Calculated properties

Compound; Space group; Case; Method; Remark; Result
rock-salt AlP; -; -; rSCAN; -; V/N 16.0 A^3/atom
YPt2Ni3; P6/mmm; Y-site Lu (Lu(Y)), substituted fraction x = 1/6; r2SCAN meta-GGA; doubtful; "degree of spin polarisation around E_F -41.74 %; net μ_spin per cell 11.23 μB; largest atomic spin magnetic moment 0.636 μB"
RuAs3 (001); P-1; film 3.9 angstroms in thickness; r2SCAN meta-GGA; -; electron work function 4.86 eV
Si4CGe3; Pmm2; Si-site Bi (Bi(Si)) (site 8 of 8), Bi doping level: 6.25%; HSE06 hybrid DFT; -; density of electronic states g(E) within roughly 0.4 eV on either side of the Fermi level 0.062 states/eV per atom